| crystal | symmetry | system | functional | remark | result |
|---|---|---|---|---|---|
| CePdSb2 | No. 129 | neutral palladium-on-antimony antisite (Pd_Sb) (8-fold site), relative to the pure elements, supercell of 32 atoms | rev-vdW-DF2 | doubtful: it includes the strain energy of another functional's geometry | defect formation energy 0.4 eV |
| Cu2HfSe2Te (110) | No. 12 | d_slab = 7.7 Å | HSE06 | - | VBM depth below vacuum 6.0 eV |
| Sb6Se4Te5 | No. 2 | neutral missing selenium atom (v_Se) (6-fold site), relative to the pure elements, supercell of 30 atoms | r²SCAN+rVV10+SOC | doubtful: it includes the strain energy of another functional's geometry | defect formation energy 1.7 eV |
| Fe4Co (010) | No. 69 | d_slab = 7.9 Å | HSE06 | - | average DOS within approximately ±0.2 eV of the Fermi level 0.409 states/eV per atom; spin polarization ratio near the Fermi energy -40.50 %; largest atomic spin magnetic moment 3.184 Bohr magnetons |
| Li2VF6 | No. 136 | - | r²SCAN | - | largest atomic spin magnetic moment 0.836 Bohr magnetons |
| Ba3SrZr2S4Te4 | No. 38 | - | PET-OMat-S+D3(BJ) (machine-learned potential) | - | shear sound speed (polycrystalline) 2.027 km s⁻¹; Debye temperature Θ_D from the average sound velocity 216.1 K |
| CsRbBr2F2 | No. 107 | - | HSE06 | - | average volume per atom 30 Å3/atom |
| CuGe | No. 194 | - | HSE06 | doubtful: it includes the strain energy of another functional's geometry | enthalpy of formation 0.1 eV/atom |